Calculated properties

| compound | space group | system | functional | remark | result |
|---|---|---|---|---|---|
| HfPdCu | I4mm | (110) surface, 14.3 Å film | r²SCAN+SOC | doubtful | electronic DOS in a window of about ±0.2 eV centered on the Fermi energy 0.424 states/eV per atom |
| Sr2Cu2CoO2Se2 | I4/mmm | (100) surface, 3.9 Å film | LDA+SOC | - | total magnetic moment per atom 0.29 Bohr magnetons per atom |
| Cl5 Ni1 Rb2 | #107 | - | hybrid DFT (HSE06) | - | calculated bandgap 1.72 eV |
| Co1 Ge2 Pd1 Si2 | #160 | (11-20)-oriented surface, 5.9 Å film | r²SCAN+rVV10 | - | electron work function 4.88 eV |
| Co2 Ir1 | #12 | (001)-oriented surface, 17.5 Å film | GAM | - | electronic DOS in a window of about ±0.2 eV centered on the Fermi energy 1.039 states/eV per atom; spin polarization ratio near the Fermi energy -57.38 %; largest single-site spin moment (m_max) 1.993 μB |
| ordered Ba0.5Sr0.5Te | #123 | (110)-oriented surface, 6.8 Å film | rev-vdW-DF2 | doubtful: it includes the strain energy of another functional's geometry | γ_surf 0.37 J m-2 |
| Li3 O12 Sr1 Ta4 | #204 | Zn_Li, 1 in 6 | hybrid DFT (HSE06) | - | substitution energy 3.58 eV |
| Hf1 Li2 O6 Te1 | #146 | P_O (4-fold site), 1 in 24 | optB88-vdW | - | total magnetization of the cell 1 μB; largest single-site spin moment (m_max) 0.348 μB |
| Zr2Co2Sn | Cmmm | (110) surface, 11.2 Å film | hybrid DFT (HSE06) | - | calculated bandgap 0.00 eV |
| As2 Pd1 Zr1 | #129 | (100)-oriented surface, 3.9 Å film | optB88-vdW | doubtful: it includes the strain energy of another functional's geometry | γ_surf 1.11 J m-2 |
| IrF4 | Fdd2 | (100) surface, 14.0 Å film | HISS | - | ionization potential 7.51 eV |
| Cu3 Pd3 Pt1 | #148 | - | r²SCAN+D3(BJ) | - | electronic DOS in a window of about ±0.4 eV centered on the Fermi energy 0.866 states/eV per atom |
| Y2CI2 | R-3m | sheet, 2 layers | vdW-DF2 | - | harmonic mean of the directional hole effective masses 0.357 m0 |
| Mg1 O4 Si1 Zn1 | #8 | V_Si^× (site 2 of 2), 28-atom cell, from the pure elements | r²SCAN+rVV10 | doubtful: it includes the strain energy of another functional's geometry | defect formation energy 12.47 eV |
| N5 Y4 Zr1 | #87 | Zr_Y^×, 30-atom cell | MS-PBEl | - | electronic DOS in a window of about ±0.4 eV centered on the Fermi energy 0.178 states/eV per atom |
| Ag5 Au5 Ba2 | #47 | Cs_Ba (next to 12 Ag and 6 Au), 1 in 4 | DFT (r2SCAN) | - | a-axis length 4.542 angstrom; unit-cell parameter b 5.815 angstrom; length of lattice vector c 10.30 angstrom; mean distance between the dopant and its 18 nearest neighbours 3.640 angstrom; change in cell volume per atom 1.068 % |
| Hf3 Lu4 O12 | #2 | (010)-oriented surface, 12.1 Å film | SevenNet-l3i5 (machine-learned potential) | - | γ_surf 1.26 J m-2 |
| ordered Rb0.5Na0.5PbAs | #156 | (11-20)-oriented surface, 10.7 Å film | hybrid DFT (HSE06) | - | mean distance to the closest neighbouring atom 2.895 angstrom; z_max − z_min of the slab's atomic positions 9.939 angstrom; shortest interatomic distance 2.648 angstrom |
| Ag1 Ca2 Cu3 Sn4 | #115 | - | DFT (r2SCAN) | - | electronic DOS in a window of about ±0.4 eV centered on the Fermi energy 0.368 states/eV per atom |
| Rh2Ni3 | R-3m | - | DFT (PBEsol) | - | v_t (polycrystal) 3.383 km/s; Debye characteristic temperature from elastic data 491.5 K |
| O4 Sr1 Te1 | #15 | - | DFT (LDA) | - | effective mass of electrons 0.41 m0 |
| angelellite (Fe4As2O11) | #2 | Mn_Fe (site 2 of 2), 1 in 8 | hybrid DFT (HSE06) | not the ground state | calculated maximum gap around the Fermi energy 2.491 eV; calculated energy of the lowest unoccupied state relative to the highest occupied state 2.491 eV; total magnetization of the cell 39 μB; largest single-site spin moment (m_max) 4.154 μB |
| Cd1 Pb1 Sn1 Te3 | #44 | (100)-oriented surface, 4.4 Å film | HSEsol+SOC | doubtful: it includes the strain energy of another functional's geometry | γ_surf 0.20 J m-2 |
| Hg3 Se1 Te2 | #44 | Au_Hg (next to 2 Se and 2 Te), 1 in 15 | vdW-DF | doubtful: it includes the strain energy of another functional's geometry | substitution energy 1.40 eV |